r²SCAN predicts that TlZn2RhSe4 in R-3m has a shear modulus of 31 GPa and a Young's modulus of 80 GPa.